Calculated properties

r²SCAN+rVV10 predicts that C12H14Cl4CuF2N2 [P21/c] has an energy separation between the spin-up and spin-down valence band maxima of 0.37 eV and an energy separation between the spin-up and spin-down conduction band minima of 2.49 eV.

r²SCAN+U predicts that Ba2NiUO6 [Fm-3m] has an energy separation between the spin-up and spin-down valence band maxima of 0.64 eV and an energy separation between the spin-up and spin-down conduction band minima of 0.16 eV.

r²SCAN predicts that Na2OsO5(O2) [P21] has an energy separation between the spin-up and spin-down valence band maxima of 0.00 eV and an energy separation between the spin-up and spin-down conduction band minima of 0.18 eV.

r²SCAN+rVV10 predicts that C12H8CuN4O2 [P-1] has an energy separation between the spin-up and spin-down valence band maxima of 0.30 eV and an energy separation between the spin-up and spin-down conduction band minima of 0.33 eV.

r²SCAN+U gives Nd2Co(SO4)2(TeO3)2 [P-1] an energy separation between the spin-up and spin-down valence band maxima of 0.09 eV and an energy separation between the spin-up and spin-down conduction band minima of 0.41 eV.

r²SCAN+U predicts that Rb4CuZn3F12 [I4/mmm] has an energy separation between the spin-up and spin-down valence band maxima of 0.27 eV and an energy separation between the spin-up and spin-down conduction band minima of 2.06 eV.

r²SCAN+U gives ZnCrO(AsO4) [Pnma] an energy separation between the spin-up and spin-down valence band maxima of 1.13 eV and an energy separation between the spin-up and spin-down conduction band minima of 0.30 eV.

r²SCAN+U gives SrEuVO2Br2 [I4mm] an energy separation between the spin-up and spin-down valence band maxima of 0.34 eV and an energy separation between the spin-up and spin-down conduction band minima of 0.24 eV.